Task: estimate the DFT (r2SCAN) result for Ti3MoPd2 (space group Cmmm).
Answer: avg. Bader charge (Ti) 1.32 e, avg. Bader charge (Mo) -1.08 e and avg. Bader charge (Pd) -1.43 e

Q: What does DFT (r2SCAN) give for ErPdIn (space group P-62m, hexagonal)?
A: The unscreened Drude plasma energy is 3.93 eV, the minimum Drude plasma frequency over polarization directions is 3.08 eV, the localized surface plasmon resonance quality factor −ε_1/ε_2 at 633 nm is 0.06, the opaque-surface solar absorptance α_sol is 44 %, the visible light transmission (VLT) through a 10 nm film is 28 % and the average interband ε₂ between 800 and 2500 nm is 28.